DFT results

Task: estimate the DFT (PBEsol) result for Hg2 Mg1 Te5 Zn2 (#119).
Answer: bulk modulus 44 GPa

Q: What does DFT (PBEsol) give for Mg3BN3 (P63/m)?
A: The bulk modulus is 139 GPa.